{"compound": "Ac2Ga2S", "space_group": "R-3m", "method": "r2SCAN+rVV10", "atomic volume [Å^3/atom]": 26.9}
{"compound": "tetragonal O2 Sm2 Te1", "space_group": "I4/mmm", "method": "DFT-r2SCAN", "EFG tensor eigenvalue Vzz for O [×10²¹ V/m²]": 0.77, "ηQ(O)": 0.00, "magnitude of CQ(O) [MHz]": 0.474, "highest ν_NQR(O) [MHz]": 0.142, "EFG tensor eigenvalue Vzz for Te [×10²¹ V/m²]": -2.18, "ηQ(Te)": 0.00}
{"compound": "Na2Cr2As2H", "space_group": "I4/mmm", "method": "DFT-r2SCAN", "Cr 3d contribution to N(EF) in states per eV per Cr atom": 0.25, "As 4s contribution to N(EF) in states per eV per As atom": 0.001, "As 4p contribution to N(EF) in states per eV per As atom": 0.070, "H 1s contribution to N(EF) in states per eV per H atom": 0.057}
{"compound": "rhombohedral B1 Cl20 Cs3 Zr7", "space_group": "R-3c", "method": "r2SCAN+rVV10 shifted to the HSE06 gap", "n⊥c (λ = 589 nm)": 2.38, "index of refraction for c-polarized light (589 nm)": 2.36}
{"compound": "tetragonal Ag1 Ca1 P1", "space_group": "P4/nmm", "method": "r2SCAN+SOC", "SOC-corrected r2SCAN band gap [eV]": 0.52}
{"compound": "monoclinic Cu5 La14 O32 Sr2 Zn3", "space_group": "Pm", "method": "DFT-r2SCAN", "spontaneous magnetization [T]": 0.028, "spin polarisation P(EF) [%]": -52}
{"compound": "InNF", "space_group": "C2/m", "method": "r2SCAN+rVV10", "electron effective mass parallel to the layers [m_0]": 0.42, "conduction-band density-of-states effective mass [m_0]": 1.5, "Nc at 300 K [cm⁻³]": 4.6e+19, "energy of the next conduction band above the lowest one [eV]": 0.03, "effective hole mass [m_0]": 1.2, "in-plane hole mass [m_0]": 0.80}
{"compound": "orthorhombic Cu3 Ge1 S4", "space_group": "Pmn21", "method": "DFT-HSE06", "theoretical band gap [eV]": 0.00}
{"compound": "KLiCN2", "space_group": "P2/c", "method": "DFT-r2SCAN", "magnitude of CQ(Li) [MHz]": 0.214, "highest ν_NQR(Li) [MHz]": 0.118, "EFG tensor eigenvalue Vzz for C [×10²¹ V/m²]": -3.96, "ηQ(C)": 0.08, "EFG tensor eigenvalue Vzz for N [×10²¹ V/m²]": 1.69, "ηQ(N)": 0.13}
{"compound": "monoclinic Ga1 Sn2 Y2", "space_group": "C2/m", "method": "DFT-r2SCAN", "number of 4d electrons per yttrium atom in filled states": 2.1, "centre of gravity of the occupied Y 4d states with respect to the Fermi energy [eV]": -2.14, "number of 4s electrons per gallium atom in filled states": 1.1, "centre of gravity of the occupied Ga 4s states with respect to the Fermi energy [eV]": -7.07, "number of 4p electrons per gallium atom in filled states": 2.2, "centre of gravity of the occupied Ga 4p states with respect to the Fermi energy [eV]": -3.44}
{"compound": "LBO (LiB3O5)", "space_group": "Pna21", "method": "DFT-r2SCAN", "CBM effective mass [m_0]": 0.91}
{"compound": "monoclinic Cu1 F5 Sc1", "space_group": "C2/c", "method": "DFT-r2SCAN", "B0 [GPa]": 93}